We ran r2SCAN+rVV10 on the band of the Mo-O stretch of OH bonded to Mo (one mode per cell) at the reacting site after the step O-MoCl4* + H2O → O-MoCl3(OH)* + HCl (earlier: MoCl5 binds at O-H and loses Cl as HCl) on hydroxylated α-Al2O3(0001) with a bridging OH density of 15.3 nm⁻² (1.4 nm² per periodic cell) (remark: such values missed their lab check in r2SCAN+rVV10; the product may have lower forms; less sure, as it couples to atoms that were held) and found that its harmonic wavenumber is 636 cm-1 and its harmonic frequency with H replaced by D is 615 cm-1.

We ran rev-vdW-DF2 on the band of the Hf-O stretch of OH bonded to Hf and Mo (mixed with the skeletal bend at Mo bonded to Cl and four O; Hf-O stretch of O bonded to Hf and Mo; one mode per cell) at the reacting site after the step O-H* + MoO2Cl2 → O-MoO2Cl* + HCl on amorphous HfO2 with 6.7 OH/nm² (1.2 nm² per periodic cell) (remark: such values missed their lab check in r2SCAN+rVV10; one small patch, and a learned potential made the glass; the product may have lower forms; less sure, as it couples to atoms that were held) and found that its harmonic wavenumber is 375 cm-1.

When the band of the skeletal bend at N bonded to two C and two Ir (mixed with the rock of CH3 bonded to N; the highest in wavenumber of 3 such; one mode per cell) at the reacting site before the step NMe2* + H* → HNMe2 (earlier: HNMe2 dissociates at a bond to H) on clean Ir(111) surface (1.0 nm² per periodic cell) is calculated with rev-vdW-DF2 (remark: such values missed their lab check in r2SCAN+rVV10), the harmonic wavenumber is 512 cm-1.

When the band of the symmetric Si-Cl stretch of Cl bonded to Si (mixed with the Si-Si stretch of Si bonded to three Cl and Si; the higher in wavenumber of 2 such; one mode per cell) at the reacting site after the step SiCl4(g) → SiCl3* + Cl* (at two bonded surface atoms (bare Si and bare Si)) on otherwise H-covered Si(110) (1.3 nm² cell) is calculated with rev-vdW-DF2 (remark: the product may have lower forms), the harmonic wavenumber is 509 cm-1.

When the band of the symmetric N-C stretch of CH3 bonded to N (3 modes per cell) at the reacting site after the step O-H* + HfCp(NMe2)3 → O-Hf(NMe2)3* + CpH on low-cristobalite SiO2(101) (single-silanol coverage: 4.9 nm⁻²) (1.6 nm² per periodic cell) is calculated with r2SCAN+rVV10 (remark: such values missed their lab check in r2SCAN+rVV10; the product may have lower forms), the intensity-weighted harmonic frequency ΣI_iω_i/ΣI_i is 966 cm-1 and the harmonic frequency with H replaced by D is 833 cm-1.

When Al on La's site next to Sr on La's site in hexagonal La2O3 (P-3m1) (charge -1, C1 but nearly Cs symmetry, local vibrational mode: the highest of 4, mainly a stretch of O-Al) is calculated with HSE06 at r2SCAN's lattice (remark: its lab check passed, but had no case like this), the harmonic wavenumber is 677 cm-1.

We ran rev-vdW-DF2 on the band of the Ru-F stretch of F bonded to Ru and W (mixed with the skeletal bend at W bonded to five F and O; 2 modes per cell) at the reacting site after the step WF6 → WF5* + F* on Ru(0001), with a quarter layer of O in hcp hollows (2×2) (1.0 nm² per periodic cell) (remark: such values missed their lab check in r2SCAN+rVV10; the product may have lower forms) and found that its intensity-weighted harmonic frequency ΣI_iω_i/ΣI_i is 314 cm-1.

When the band of the bend of NH bonded to two Si (2 modes per cell) at the reacting site before the step N-H* + SiCl4 → N-SiCl3* + HCl on β-Si3N4(0001) functionalized with NH2 at 6.0/nm² and NH at 6.0/nm² (1.5 nm² per periodic cell) is calculated with r2SCAN+rVV10 (remark: such values missed their lab check in r2SCAN+rVV10), the intensity-weighted harmonic frequency ΣI_iω_i/ΣI_i is 1210 cm-1 and the harmonic frequency with H replaced by D is 1015 cm-1.

When the band of the antisymmetric N-H stretch of NH2 bonded to Hf (2 modes per cell) at the reacting site after the step N-H* + N-Hf(NH2)3* → (N)2Hf(NH2)2* + NH3 (earlier: HfCl4 binds at N-H and loses Cl as HCl, then NH3 replaces the grafted group's Cl with NH2, releasing HCl (three times)) on AlN(10-10), with one NH2 on each top Al and one H on each top N (0.9 nm² cell) is calculated with PBEsol (remark: the product may have lower forms), the intensity-weighted harmonic frequency ΣI_iω_i/ΣI_i is 3481 cm-1.

We ran r2SCAN on the O_P-Si_In associate in InP (charge +2, Cs symmetry, further mode above the host's phonon bands: the highest of 2 calculated, largest on a P with 4 In as neighbours) (remark: the defect has a further local mode, which wasn't calculated) and found that its harmonic wavenumber is 354 cm-1.

We ran r2SCAN on the F_O-Si_Y associate in cubic Y2O3 (No. 206) (charge 0, C1 symmetry, local vibrational mode: the 2nd highest of 3) (remark: its lab check passed, but had no case like this) and found that its harmonic wavenumber is 755 cm-1 and its harmonic frequency with the defect's ²⁸Si replaced by ³⁰Si is 745 cm-1.

We ran r2SCAN on the In_Cd-P_Te associate in CdTe (charge 0, C3v symmetry, local vibrational mode: the 2nd highest of 2, 2-fold degenerate) and found that its harmonic wavenumber is 289 cm-1 and its harmonic mode frequency ω (64-site supercell, Brillouin zone sampled at one point) is 290 cm-1.